| Compound | Method | Carbon-iodine distance in the activated complex (bond being broken) [Å] | ν_imag of the transition state (magnitude, slab frozen) [cm⁻¹] | net charge on the adsorbate at the saddle point (Bader partitioning) [e] | ZPVE correction to the forward barrier height [eV] |
|---|---|---|---|---|---|
| CH3I(ads) → CH3(ads) + I(ads) on Si-terminated Mo5Si3(110) | rev-vdW-DF2 | 2.95 | 283 | -0.27 | -0.08 |